DFT results

The band of the symmetric C-H stretch of CH2 bonded to C and Zn (one mode per cell) at the reacting site after the step O-SiMe3* + ZnEt2 → O-ZnEt* + SiMe3Et (earlier: SiMe3(NMe2) binds at O-H and loses NMe2 as HNMe2) on SiO$_2$(101) (α-cristobalite, 4.9 single silanols/nm²) (computational cell 1.6 nm² in area) was studied in r2SCAN+rVV10 (remark: not checked against measurements; the product may have lower forms), where its out-of-plane IR intensity per cell equals 6.9 km/mol.